At the r²SCAN level, BaGa2Al2 (I4/mmm, no. 139) shows a real part ε1 of the complex permittivity for 633 nm light of -1.4 and an imaginary dielectric function ε2(633 nm) of 26.
At the r²SCAN level, YMg7Cu5 (Imm2, no. 44) shows an ε2 at 3 eV excluding the intraband (Drude) term of 10 and an ε2 at 5 eV excluding the intraband (Drude) term of 3.5.
At the r²SCAN level, InGa3 (P63/mmc, no. 194) shows a perceptual lightness L* of 98, a CIE a* of 0.00, a b* of 0.00 and a chroma C* of 0.00.
At the r²SCAN level, LaYAuSi3 (Fmmm, no. 69) shows a real part ε1 of the complex permittivity for 633 nm light of 6.2 and an imaginary dielectric function ε2(633 nm) of 22.